First-principles data

Q: What does HSE06+D3 give for C7H4Cl2O [P21]?
A: The calculated lowest direct bandgap is 3.845 eV.

Q: What does HSE06+D3(BJ) give for triclinic Hg3GeO4 [No. 1] ((100) in-plane biaxial strain of +1.5%)?
A: The calculated lowest direct bandgap is 3.265 eV.

Q: What does mBJ give for rhombohedral VAuF6 [No. 148] (+3% uniaxial deformation along [0001])?
A: The calculated lowest direct bandgap is 0.992 eV.

Q: What does B1WC give for trigonal ZnHg3Mg2S6 [No. 156] (at the lattice parameters of Cd2Hg3ZnS6)?
A: The calculated lowest direct bandgap is 1.414 eV.